Computed values

1. a free-standing (010) film of 6 cation layers cut from polar orthorhombic (Pca21) ZrO2, polar axis c, 1×2 cell, bare: r²SCAN+rVV10 (remark: not checked against measurements) tensile surface stress along the 5.08 Å in-plane lattice vector (compression negative) -2.11 N/m, surface stress ⊥ 5.08 Å cell edge (+ tensile, − compressive) 2.92 N/m, absolute value of the shear surface stress τxy with x parallel to the 5.08 Å lattice vector 0.21 N/m